Computed values

Calculations on an NbOI2-type monolayer of NbOI2 (uniform polarization reversal at fixed lattice, s is the path length over all atoms) with r2SCAN+rVV10 (remark: not checked against measurements) yield a polar displacement of the metals along the metal-oxygen chain axis at s = 0.03 Å of 0.10 Å, a polar displacement of the metals along the metal-oxygen chain axis at s = 0.08 Å of 0.08 Å, a polar displacement of the metals along the metal-oxygen chain axis at s = 0.12 Å of 0.05 Å, a polar displacement of the metals along the metal-oxygen chain axis at s = 0.17 Å of 0.01 Å and a polar displacement of the metals along the metal-oxygen chain axis at s = 0.22 Å of 0.00 Å.